First-principles data

The Cs_Ba defect (site 2 of 2) in Nb2ScBa3O9 (P-3m1) (substitution level 1/6) was studied in HSE06, where its energy of substitution equals 2.3 eV.